Computed values

DFT (r2SCAN) gives Gd on the Mg site in cubic MgZn7Se8 (space group No. 216) (an ordered alloy) a nearest-neighbour Gd–Se distance, charge state +1 of 2.71 Å and a Δr(Gd) from the lattice site, q = +1 of 0.05 Å.
DD-RSH-CAM gives Gd on the Bi site in rhombohedral Bi2Se3 a nearest-neighbour Gd–Se distance, charge state 0 of 2.88 Å and a Δr(Gd) from the lattice site, q = 0 of 0.11 Å.